Computed values

Task: estimate the r2SCAN+rVV10 result for the (100) face of Cs1 Cu1 Se3 U1 (space group No. 63) (terminated by Cs1 Cu1 Se3 U1 over Cs1 Cu1 Se3 U1, from the bulk band edges).
Answer: conduction band minimum below the vacuum level 3.64 eV

Task: estimate the r2SCAN+rVV10 result for C3H7KN8O4 (space group No. 2).
Answer: centre-to-centre layer separation in the crystal 5.98 angstrom and nearest atom-pair distance across the interlayer gap 1.75 angstrom

Q: What does r2SCAN give for Se as a dilute alloying solute in beta-Sn (space group No. 141) (remark: it replaces Sn)?
A: The heat of solution with respect to the pure elemental solute is -0.20 eV, the volume change is -2.0 Å³ per solute atom and the strongest solute–vacancy binding energy among neighboring sites is 0.23 eV.

Q: What does r2SCAN+rVV10 with HSE06 band edges give for a S monovacancy in Ga2 S2 Te1 (space group No. 109)?
A: The zero-phonon line for hole capture in charge state -1 is 1.96 eV, the relaxation energy for hole capture in charge state -1 is 0.64 eV, the mean energy of the phonons coupled to hole capture by a centre of charge -1 is 17 meV, the lower bound on the HR factor for hole capture at charge -1 is 38.3, the classical NMP hole-capture barrier (initial charge state -1) is 0.67 eV and the luminescence band maximum for radiative capture of a hole by the defect with charge -1 is 1.31 eV.